DFT results

Within r2SCAN+rVV10, the etch step (*N)2(*NH)SiF + H2O(g) → (*N)2SiF(OH)···*NH2 (H2O adding across the Si-N back bond (to *NH); biaxially strained by +4%) on β-Si3N4(0001) with surface group densities of 6.0 nm⁻² for NH2 and 6.0 nm⁻² for NH (computational cell spanning 1.62 nm² in the surface plane) (remark: not checked against measurements) is found to have a ΔE_ads prior to reaction (< 0 when bound) of -0.44 eV and an E(product) − E(separated reactants) of 0.41 eV.

Within r2SCAN+rVV10, the band of the antisymmetric Mo-O stretch of O bonded to three Mo (the higher in wavenumber of 2 such; 8 modes per cell) on Mo(110), with half a layer of O in threefold hollows (2×1) (cell covering 1.1 square nanometres) (remark: such values missed their lab check in r2SCAN+rVV10) is found to have an intensity-weighted band centre (harmonic) of 452 cm-1.

The reaction RuCp2 → C10H9Ru* + H* (by C-H scission; RuCp2 = bis(cyclopentadienyl)ruthenium) at a full inhibitor layer of acetylacetone (enol) (bound by Hacac → C5H7O2* + ½ H2; 2.7 per nm²), less one molecule per cell, on Cu(111) (clean surface) (1.48 nm² surface unit cell, gas-phase pressure of 10 Pa) was studied in transition-state theory on rev-vdW-DF2//r2SCAN+rVV10 (remark: not checked against measurements; assumes that the H is carried off; the inhibitors move aside, over an unknown barrier; with estimated vibrations), where its common logarithm of the net per-site reaction rate in s⁻¹ at 150 °C, competition from other reactions ignored equals -6.4, its common logarithm of the net per-site reaction rate in s⁻¹ at 250 °C, competition from other reactions ignored equals -5.1 and its common logarithm of the net per-site reaction rate in s⁻¹ at 350 °C, competition from other reactions ignored equals -4.2.

Within ωB97M-V/SMD//B3LYP-D4, the aqueous cleavage of the Si-O bond of Si(OH)2-O in the ring Si(OH)2O(SiH2O)4 (a cluster model of SiO2) by water (model with 3 extra explicit waters, reacting associatively in pure water) (remark: this method missed its lab check) is found to have a gas-phase electronic energy component of the Gibbs free energy of activation at 25 °C of 12.0 kJ/mol, a contribution of implicit solvation to the free energy of activation at 25 °C of 0.1 kJ/mol, a zero-point energy contribution to the Gibbs free energy of activation at 25 °C of 14.6 kJ/mol, a thermal enthalpy contribution to ΔG‡ at 25 °C of -5.4 kJ/mol and an activation entropy term −TΔS‡ at 25 °C of 59.1 kJ/mol.